Calculated properties

crystal  symmetry  system  theory  result
Pt8CuAg3Ga4  Immm  -  DFT-PBEsol  D(E) averaged from about 0.4 eV below to about 0.4 eV above EF 0.269 states/eV per atom; mixing enthalpy with respect to I4/mmm Pt2CuGa and I4/mmm Pt2AgGa -1.406 meV/atom
tetragonal Y4SiSb2  I-42d  hafnium incorporated on the yttrium sublattice, 1-in-16 replacement  DFT-r2SCAN  D(E) averaged from about 0.4 eV below to about 0.4 eV above EF 0.758 states/eV per atom